{"compound": "a-Al2O3 with W(110) top and bottom electrodes", "system": "W atom (bonded to 1 O at 2.16 Å, 8 W at 2.62 to 3.22 Å and 1 Al at 3.06 Å; in the electrode's outer plane) in a stack", "method": "LAK ΔSCF on r2SCAN geometries", "remark": "atoms' shifts narrowly missed their lab check; one small model of the interface; the stack has a lower, rebuilt form", "core-level W 4f7/2 binding energy (from the Fermi level, calibrated to one measured line) [eV]": 31.25, "core-level W 4f binding-energy shift (relative to the mean line inside the electrode) [eV]": 0.08}
{"compound": "clean W(110)", "system": "surface W atom (bonded to 10 W, and to O and C of the adsorbate; 0.1 Å above the adsorbate-free surface's top heavy atom; one of 5 alike) beside the adsorbed product of the step W(CO)5* → W(CO)4* + CO* (earlier: W(CO)6 dissociates at its bond to CO), 0.88 nm⁻² coverage", "method": "RPBE ΔSCF on r2SCAN+rVV10 geometries", "remark": "its lab check passed, but had no case like this; the product may have lower forms", "core-level W 4f7/2 binding energy (from the Fermi level, calibrated to one measured line) [eV]": 31.55, "core-level W 4f7/2 binding-energy shift (relative to the substrate's own line) [eV]": 0.16}
{"compound": "α-cristobalite SiO2(101) with 4.9 single silanols per nm²", "system": "W atom (in F4H3N2W; bonded to 4 F and 2 N, and to O of the surface) of the adsorbed product of the step O-WF5* + N2H4 → O-WF4(NHNH2)* + HF (earlier: WF6 binds at O-H and loses F as HF), coverage 0.61 per nm²", "method": "r2SCAN ΔSCF on r2SCAN+rVV10 geometries", "remark": "its lab check passed, but had no case like this; its calibration, in a metal, may not carry over; the product may have lower forms; less sure, as electrons probably drifted into a level that the hole pulls down; functionals disagree widely; less sure for a transition metal in a compound", "core-level W 4f7/2 binding energy (from the vacuum level of the adsorbate-free surface, calibrated to one measured line) [eV]": 42.52}
{"compound": "bare Co(0001)", "system": "W atom (bonded to 5 Cl, and to 4 Co of the surface) of intact adsorbed WCl5, coverage 1.19 per nm²", "method": "PBEsol ΔSCF on r2SCAN+rVV10 geometries", "remark": "its lab check passed, but had no case like this; its calibration, in a metal, may not carry over; about the mean of a spin-split line; less sure for a transition metal in a compound", "core-level W 4f7/2 binding energy (from the Fermi level, calibrated to one measured line) [eV]": 32.18}